N(Si)2(Ga) dangling-bond defect near the interfaces of Si₃N₄ with the polar faces of Al₀.₂₅Ga₀.₇₅N, 1.1 Å into the amorphous Si3N4 from interface 1, the metal face, (0001), of Al0.25Ga0.75N against Si3N4, total charge 0, reaction: N• + H2 → N-H + H by r2SCAN+rVV10 + transition-state theory with a kT/h prefactor (remark: one path at one site in one model; the released atom ends up bonded, not free; more than one step, with one saddle converged; not checked against measurements) => order of magnitude, log10(k/s⁻¹), of the forward rate with zero-point vibrational energy correction at 125 °C 10.9, order of magnitude, log10(k/s⁻¹), of the forward rate with zero-point vibrational energy correction at 400 °C 11.9, log10 of the ZPE-corrected reverse rate constant in s⁻¹ at 125 °C -10.7, log10 of the ZPE-corrected reverse rate constant in s⁻¹ at 400 °C -0.8
oxygen vacancy (V_O) close to the interface between amorphous SiO₂ and amorphous InGaZnO₄ (model 2), 2.1 Å into the amorphous InGaZnO4 from interface 2, total charge +2, reaction: H in the O vacancy + H on a nearby anion → the vacancy + H2 by HSE06 + transition-state theory with a kT/h prefactor (remark: one path at one site in one model; an end point may not be fully relaxed; not checked against measurements) => order of magnitude, log10(k/s⁻¹), of the forward rate with zero-point vibrational energy correction at 125 °C 0.1, order of magnitude, log10(k/s⁻¹), of the forward rate with zero-point vibrational energy correction at 400 °C 5.6
gallium dangling bond back-bonded to three nitrogen atoms near the interface of Al₂SiO₅ with the (0001) surface of GaN, 0.9 Å into the GaN from interface 1, the Ga face, (0001), of GaN against Al2SiO5, total charge 0, reaction: Ga• + H2 → Ga-H + H by HSE06 + transition-state theory with a kT/h prefactor (remark: one path at one site in one model; the released atom ends up bonded, not free; not checked against measurements) => order of magnitude, log10(k/s⁻¹), of the forward rate with zero-point vibrational energy correction at 125 °C 7.4, order of magnitude, log10(k/s⁻¹), of the forward rate with zero-point vibrational energy correction at 400 °C 9.9
a C dangling bond (backed by three Si) near the interface of SiO2 on the polar faces of 4H-SiC (model 3), 0.8 Å into the 4H-SiC from interface 2, the C face, (000-1), of 4H-SiC against SiO2, total charge 0, reaction: C-H → bare C + H in a nearby bond by r2SCAN + transition-state theory with a kT/h prefactor (remark: one path at one site in one model; the bonds that change differ from those named; the same calculation in HSE06 missed its lab check) => order of magnitude, log10(k/s⁻¹), of the forward rate with zero-point vibrational energy correction at 125 °C -30.6, order of magnitude, log10(k/s⁻¹), of the forward rate with zero-point vibrational energy correction at 400 °C -12.6, log10 of the ZPE-corrected reverse rate constant in s⁻¹ at 125 °C 10.2, log10 of the ZPE-corrected reverse rate constant in s⁻¹ at 400 °C 11.6
dangling bond on an As atom back-bonded to one As, one Ga and one In, near the interface between Al₂O₃ and In₀.₅Ga₀.₅As(001) terminated by As, 1.4 Å into the In0.5Ga0.5As from interface 2, the lower As-terminated (001) face of In0.5Ga0.5As against Al2O3, total charge 0, reaction: among the atoms of As• + HF, a step that breaks As-H and forms As-H by HISS + transition-state theory with a kT/h prefactor (remark: one path at one site in one model; a more direct path may be much lower; the dangling bond's spin starts on another atom; more than one step, with one saddle converged; not checked against measurements) => order of magnitude, log10(k/s⁻¹), of the forward rate with zero-point vibrational energy correction at 125 °C -17.1, order of magnitude, log10(k/s⁻¹), of the forward rate with zero-point vibrational energy correction at 400 °C -4.6
undercoordinated Si atom with three O neighbours near the interface in model 2 of SiO₂ on Si(001), 2.6 Å into the amorphous SiO2 from interface 1, total charge 0, reaction: Si-H + H′2 → Si-H′ + HH′ by HISS + transition-state theory with a kT/h prefactor (remark: one path at one site in one model; the same calculation in HSE06 missed its lab check) => order of magnitude, log10(k/s⁻¹), of the forward rate with zero-point vibrational energy correction at 125 °C -24.8, order of magnitude, log10(k/s⁻¹), of the forward rate with zero-point vibrational energy correction at 400 °C -9.1, log10 of the ZPE-corrected reverse rate constant in s⁻¹ at 125 °C -23.9, log10 of the ZPE-corrected reverse rate constant in s⁻¹ at 400 °C -8.7
Ge dangling bond back-bonded to three Ge atoms near the Al₂O₃/Ge(001) interface, 0.7 Å into the Ge from interface 1, the upper (001) face of Ge against Al2O3, total charge 0, reaction: Ge-H → bare Ge + H in a nearby bond by RPBE + transition-state theory with a kT/h prefactor (remark: one path at one site in one model; the bonds that change differ from those named; may include a change elsewhere in the stack; more than one step, with one saddle converged; not checked against measurements) => order of magnitude, log10(k/s⁻¹), of the forward rate with zero-point vibrational energy correction at 125 °C 3.9, order of magnitude, log10(k/s⁻¹), of the forward rate with zero-point vibrational energy correction at 400 °C 7.8
silicon dangling bond with back bonds to two oxygen atoms and one silicon atom near the interface of SiO₂ with Si₀.₇₅Ge₀.₂₅(110) strained to match the silicon lattice, 1.4 Å into the amorphous SiO2 from interface 1, total charge -1, reaction: Si-H + H in a bond of the channel → bare Si + H2 by HISS + transition-state theory with a kT/h prefactor (remark: one path at one site in one model; the bonds that change differ from those named; the same calculation in HSE06 missed its lab check) => order of magnitude, log10(k/s⁻¹), of the forward rate with zero-point vibrational energy correction at 125 °C -15.8, order of magnitude, log10(k/s⁻¹), of the forward rate with zero-point vibrational energy correction at 400 °C -3.8
O vacancy near the amorphous Al₂O₃/amorphous InGaZnO₄ interface, 2.4 Å into the amorphous InGaZnO4 from interface 1, total charge +2, reaction: H in the O vacancy + H on a nearby anion → the vacancy + H2 by HSE06 + transition-state theory with a kT/h prefactor (remark: one path at one site in one model; the reactants have a lower arrangement; not checked against measurements) => order of magnitude, log10(k/s⁻¹), of the forward rate with zero-point vibrational energy correction at 125 °C 0.6, order of magnitude, log10(k/s⁻¹), of the forward rate with zero-point vibrational energy correction at 400 °C 5.8
Ge DB (Ge_2Si back-bonded) near SiO₂/relaxed Si₀.₂₅Ge₀.₇₅(001), 0.5 Å into the Si0.25Ge0.75 from interface 2, total charge +1, reaction: Ge-H + H on an anion → bare Ge + H2 by r2SCAN + transition-state theory with a kT/h prefactor (remark: one path at one site in one model; the same calculation in HSE06 missed its lab check) => order of magnitude, log10(k/s⁻¹), of the forward rate with zero-point vibrational energy correction at 125 °C 9.9, order of magnitude, log10(k/s⁻¹), of the forward rate with zero-point vibrational energy correction at 400 °C 11.4, log10 of the ZPE-corrected reverse rate constant in s⁻¹ at 125 °C 7.9, log10 of the ZPE-corrected reverse rate constant in s⁻¹ at 400 °C 10.2
Si(001)/Si₄O₅N₂ interface, Si dangling bond (backed by three Si, a centre of the Pb family) near the interface, 0.9 Å into the Si from interface 1, total charge 0, reaction: Si-H → bare Si + H in a nearby bond by r2SCAN + transition-state theory with a kT/h prefactor (remark: one path at one site in one model; the same calculation in HSE06 missed its lab check) => order of magnitude, log10(k/s⁻¹), of the forward rate with zero-point vibrational energy correction at 125 °C -17.1, order of magnitude, log10(k/s⁻¹), of the forward rate with zero-point vibrational energy correction at 400 °C -4.6, log10 of the ZPE-corrected reverse rate constant in s⁻¹ at 125 °C 6.9, log10 of the ZPE-corrected reverse rate constant in s⁻¹ at 400 °C 9.6
host O atom near the interface of a-Al₂O₃ on a-InGaZn₄O₇, 3.0 Å into the amorphous Al2O3 from interface 1, total charge +1, reaction: O-H → H on another O, sought towards the channel's middle by HSE06 + transition-state theory with a kT/h prefactor (remark: one path at one site in one model; not checked against measurements) => order of magnitude, log10(k/s⁻¹), of the forward rate with zero-point vibrational energy correction at 125 °C 9.7, order of magnitude, log10(k/s⁻¹), of the forward rate with zero-point vibrational energy correction at 400 °C 11.3, log10 of the ZPE-corrected reverse rate constant in s⁻¹ at 125 °C -7.3, log10 of the ZPE-corrected reverse rate constant in s⁻¹ at 400 °C 1.2
V_O near an interface of Hf₀.₅Zr₀.₅O₂/SiO₂/Si(001), 0.1 Å into the amorphous SiO2 from interface 2, the first interface of SiO2 with Hf0.5Zr0.5O2, total charge +1, reaction: H in the O vacancy → the vacancy + H on a nearby anion by HSE06 + transition-state theory with a kT/h prefactor (remark: one path at one site in one model; not checked against measurements) => order of magnitude, log10(k/s⁻¹), of the forward rate with zero-point vibrational energy correction at 125 °C -13.3, order of magnitude, log10(k/s⁻¹), of the forward rate with zero-point vibrational energy correction at 400 °C -2.4
oxygen vacancy (V_O) close to the interface between amorphous HfO₂ and amorphous SiO₂ (model 2), 1.0 Å into the amorphous HfO2 from interface 1, total charge +1, reaction: H in the O vacancy → the vacancy + H on a nearby anion by HSE06 + transition-state theory with a kT/h prefactor (remark: one path at one site in one model; not checked against measurements) => order of magnitude, log10(k/s⁻¹), of the forward rate with zero-point vibrational energy correction at 125 °C -17.9, order of magnitude, log10(k/s⁻¹), of the forward rate with zero-point vibrational energy correction at 400 °C -5.1
a regular Ga-O bond near the interface of Al2O3 on GaN(0001), 0.1 Å into the amorphous Al2O3 from interface 1, the Ga face, (0001), of GaN against Al2O3, total charge 0, reaction: Ga-O + H2 → Ga-H + H-O by r2SCAN + transition-state theory with a kT/h prefactor (remark: one path at one site in one model; not checked against measurements) => order of magnitude, log10(k/s⁻¹), of the forward rate with zero-point vibrational energy correction at 125 °C 2.5, order of magnitude, log10(k/s⁻¹), of the forward rate with zero-point vibrational energy correction at 400 °C 7.0
regular Si-N bond near the interface of Si3N4 on the polar faces of GaN, 1.1 Å into the amorphous Si3N4 from interface 2, the N face, (000-1), of GaN against Si3N4, total charge 0, reaction: Si-N + HF → Si-F + H-N by HISS + transition-state theory with a kT/h prefactor (remark: one path at one site in one model; the bonds that change differ from those named; may include a change elsewhere in the stack; not checked against measurements) => order of magnitude, log10(k/s⁻¹), of the forward rate with zero-point vibrational energy correction at 125 °C -23.4, order of magnitude, log10(k/s⁻¹), of the forward rate with zero-point vibrational energy correction at 400 °C -8.3, log10 of the ZPE-corrected reverse rate constant in s⁻¹ at 125 °C -30.8, log10 of the ZPE-corrected reverse rate constant in s⁻¹ at 400 °C -12.7
an N dangling bond (backed by two Si) near the interface of Si3N4 on Si(001), 3.3 Å into the amorphous Si3N4 from interface 1, total charge 0, reaction: N-H + H′2 → N-H′ + HH′ by HISS + transition-state theory with a kT/h prefactor (remark: one path at one site in one model; not checked against measurements) => order of magnitude, log10(k/s⁻¹), of the forward rate with zero-point vibrational energy correction at 125 °C -26.3, order of magnitude, log10(k/s⁻¹), of the forward rate with zero-point vibrational energy correction at 400 °C -10.0, log10 of the ZPE-corrected reverse rate constant in s⁻¹ at 125 °C -30.0, log10 of the ZPE-corrected reverse rate constant in s⁻¹ at 400 °C -12.2
regular Al–O bond near the amorphous Al₂O₃/bixbyite In₂O₃(001) heterojunction, 2.0 Å into the amorphous Al2O3 from interface 2, total charge 0, reaction: Al-O + H2 → Al-H + H-O by r2SCAN + transition-state theory with a kT/h prefactor (remark: one path at one site in one model; may include a change elsewhere in the stack; an end point may not be fully relaxed; the path dips below its start; not checked against measurements) => order of magnitude, log10(k/s⁻¹), of the forward rate with zero-point vibrational energy correction at 125 °C 10.1, order of magnitude, log10(k/s⁻¹), of the forward rate with zero-point vibrational energy correction at 400 °C 11.5
O vacancy near the amorphous Al₂O₃/amorphous InGa₃Zn₂O₈ interface, 0.3 Å into the amorphous InGa3Zn2O8 from interface 1, total charge +1, reaction: H in the O vacancy → the vacancy + H on a nearby anion by HISS + transition-state theory with a kT/h prefactor (remark: one path at one site in one model; not checked against measurements) => order of magnitude, log10(k/s⁻¹), of the forward rate with zero-point vibrational energy correction at 125 °C -11.2, order of magnitude, log10(k/s⁻¹), of the forward rate with zero-point vibrational energy correction at 400 °C -1.1, log10 of the ZPE-corrected reverse rate constant in s⁻¹ at 125 °C -11.4, log10 of the ZPE-corrected reverse rate constant in s⁻¹ at 400 °C -1.2
a regular O atom near the interface of amorphous HfO2 on amorphous InGaZnO4, 5.6 Å into the amorphous HfO2 from interface 2, total charge +1, reaction: among the atoms of O-H, a step that breaks O-H and forms Zn-O, Hf-O, Hf-H and O-H by r2SCAN + transition-state theory with a kT/h prefactor (remark: one path at one site in one model; a more direct path may be much lower; not checked against measurements) => order of magnitude, log10(k/s⁻¹), of the forward rate with zero-point vibrational energy correction at 125 °C 0.6, order of magnitude, log10(k/s⁻¹), of the forward rate with zero-point vibrational energy correction at 400 °C 5.9, log10 of the ZPE-corrected reverse rate constant in s⁻¹ at 125 °C -4.8, log10 of the ZPE-corrected reverse rate constant in s⁻¹ at 400 °C 2.7
O vacancy near the amorphous Al₂O₃/amorphous In₃GaZn₂O₈ interface, 0.4 Å into the amorphous Al2O3 from interface 1, total charge +2, reaction: H in the O vacancy + H on a nearby anion → the vacancy + H2 by r2SCAN + transition-state theory with a kT/h prefactor (remark: one path at one site in one model; may include a change elsewhere in the stack; not checked against measurements) => order of magnitude, log10(k/s⁻¹), of the forward rate with zero-point vibrational energy correction at 125 °C 2.5, order of magnitude, log10(k/s⁻¹), of the forward rate with zero-point vibrational energy correction at 400 °C 7.0, log10 of the ZPE-corrected reverse rate constant in s⁻¹ at 125 °C -3.5, log10 of the ZPE-corrected reverse rate constant in s⁻¹ at 400 °C 3.5
a Ge dangling bond (backed by three Ge) near the interface of GeO2 on Ge(001), 1.5 Å into the Ge from interface 2, total charge +1, reaction: Ge-H + H on an anion → bare Ge + H2 by HSE06 + transition-state theory with a kT/h prefactor (remark: one path at one site in one model; the reactants have a lower arrangement; not checked against measurements) => order of magnitude, log10(k/s⁻¹), of the forward rate with zero-point vibrational energy correction at 125 °C 2.6, order of magnitude, log10(k/s⁻¹), of the forward rate with zero-point vibrational energy correction at 400 °C 7.1
regular Ga-O bond near the interface of Al2O3 on Ga-terminated GaAs(001), 0.6 Å into the amorphous Al2O3 from interface 1, the upper cation-terminated (001) face of GaAs against Al2O3, total charge 0, reaction: Ga-O + H2 → Ga-H + H-O by r2SCAN + transition-state theory with a kT/h prefactor (remark: one path at one site in one model; not checked against measurements) => order of magnitude, log10(k/s⁻¹), of the forward rate with zero-point vibrational energy correction at 125 °C 1.3, order of magnitude, log10(k/s⁻¹), of the forward rate with zero-point vibrational energy correction at 400 °C 6.3, log10 of the ZPE-corrected reverse rate constant in s⁻¹ at 125 °C 8.9, log10 of the ZPE-corrected reverse rate constant in s⁻¹ at 400 °C 10.8
Si dangling bond (back-bonded to two Ge and one O) near the HfO₂/SiO₂/Si₀.₇₅Ge₀.₂₅(001) interface with Si₀.₇₅Ge₀.₂₅ strained to Si, 0.4 Å into the Si0.75Ge0.25 from interface 4, the lower (001) face of Si0.75Ge0.25 against SiO2, total charge -1, reaction: Si-H + H in a bond of the channel → bare Si + H2 by r2SCAN + transition-state theory with a kT/h prefactor (remark: one path at one site in one model; the bonds that change differ from those named; an end point may not be fully relaxed; the same calculation in HSE06 missed its lab check) => order of magnitude, log10(k/s⁻¹), of the forward rate with zero-point vibrational energy correction at 125 °C -3.6, order of magnitude, log10(k/s⁻¹), of the forward rate with zero-point vibrational energy correction at 400 °C 3.4
trivalent Si center back-bonded to two N atoms and one O atom near the Si(001)/Si₂N₂O interface, 3.4 Å into the amorphous Si2N2O from interface 2, total charge +1, reaction: Si-H + H on an anion → bare Si + H2 by HISS + transition-state theory with a kT/h prefactor (remark: one path at one site in one model; the bonds that change differ from those named; the reactants have a lower arrangement; not checked against measurements) => order of magnitude, log10(k/s⁻¹), of the forward rate with zero-point vibrational energy correction at 125 °C 6.3, order of magnitude, log10(k/s⁻¹), of the forward rate with zero-point vibrational energy correction at 400 °C 9.2
HfO₂/SiO₂ bilayer on Si(110), Si dangling bond (backed by three Si, a centre of the Pb family) near the interface, 0.9 Å into the Si from interface 1, the upper (110) face of Si against SiO2, total charge 0, reaction: Si• + H2 → Si-H + H by LC-ωPBE + transition-state theory with a kT/h prefactor (remark: one path at one site in one model; the released atom ends up bonded, not free; the same calculation in HSE06 missed its lab check) => order of magnitude, log10(k/s⁻¹), of the forward rate with zero-point vibrational energy correction at 125 °C -1.6, order of magnitude, log10(k/s⁻¹), of the forward rate with zero-point vibrational energy correction at 400 °C 4.5, log10 of the ZPE-corrected reverse rate constant in s⁻¹ at 125 °C 4.3, log10 of the ZPE-corrected reverse rate constant in s⁻¹ at 400 °C 8.1
O vacancy near the amorphous Al₂O₃/amorphous SiO₂ interface, 1.2 Å into the amorphous Al2O3 from interface 1, total charge +2, reaction: H in the O vacancy + H on a nearby anion → the vacancy + H2 by HSE06 + transition-state theory with a kT/h prefactor (remark: one path at one site in one model; more than one step, with one saddle converged; the reactants have a lower arrangement; not checked against measurements) => order of magnitude, log10(k/s⁻¹), of the forward rate with zero-point vibrational energy correction at 125 °C 6.5, order of magnitude, log10(k/s⁻¹), of the forward rate with zero-point vibrational energy correction at 400 °C 9.3
an O vacancy near the interface of amorphous HfO2 on amorphous In2O3, 6.5 Å into the amorphous In2O3 from interface 2, total charge 0, reaction: the O vacancy + H2 → 2 H on its cations by HSE06 + transition-state theory with a kT/h prefactor (remark: one path at one site in one model; not checked against measurements) => order of magnitude, log10(k/s⁻¹), of the forward rate with zero-point vibrational energy correction at 125 °C 8.1, order of magnitude, log10(k/s⁻¹), of the forward rate with zero-point vibrational energy correction at 400 °C 10.3, log10 of the ZPE-corrected reverse rate constant in s⁻¹ at 125 °C 3.0, log10 of the ZPE-corrected reverse rate constant in s⁻¹ at 400 °C 7.3
interfacial Ge dangling bond (Si₂Ge back-bonds) at SiO₂ on unstrained Si₀.₅Ge₀.₅(001), 0.9 Å into the Si0.5Ge0.5 from interface 1, total charge 0, reaction: Ge• + HF → Ge-F + H by RPBE + transition-state theory with a kT/h prefactor (remark: one path at one site in one model; the released atom ends up bonded, not free; not checked against measurements) => order of magnitude, log10(k/s⁻¹), of the forward rate with zero-point vibrational energy correction at 125 °C 1.0, order of magnitude, log10(k/s⁻¹), of the forward rate with zero-point vibrational energy correction at 400 °C 6.1
O vacancy near the amorphous HfO₂/amorphous In₃GaZn₂O₈ interface, 0.5 Å into the amorphous In3GaZn2O8 from interface 2, total charge +2, reaction: H in the O vacancy + H on a nearby anion → the vacancy + H2 by HISS + transition-state theory with a kT/h prefactor (remark: one path at one site in one model; not checked against measurements) => order of magnitude, log10(k/s⁻¹), of the forward rate with zero-point vibrational energy correction at 125 °C -2.6, order of magnitude, log10(k/s⁻¹), of the forward rate with zero-point vibrational energy correction at 400 °C 4.0